Computed values

Compound; Case; Functional; Remark; Result
α-cristobalite SiO2(101) surface with 4.9 single silanol groups/nm²; reaction O-H* + GeCl4 + MeNH2 → O-GeCl3* + MeNH2·HCl (first ligand exchange), 1.63 nm² cell; HSE06-D3(BJ)//r2SCAN+rVV10; r2SCAN+rVV10 missed its lab check on barriers; "activation barrier (from the adsorbed state) 0.38 eV; transition-state energy (relative to the separated reactants) -1.04 eV; reverse barrier (from the adsorbed products) 0.91 eV; overall barrier (largest rise from any state to a later one, desorption included) 1.39 eV"
hydroxylated monoclinic HfO2(-111) surface with terminal and bridging OH densities of 2.3 and 2.3 nm⁻², respectively; reaction O-H* + WCl5 → O-WCl4* + HCl (first ligand exchange), 1.31 nm² cell; HSE06-D3(BJ)//r2SCAN+rVV10; "r2SCAN+rVV10 missed its lab check on barriers; a higher saddle may lie on the way; other bonds change too"; activation barrier (from the adsorbed state) 1.62 eV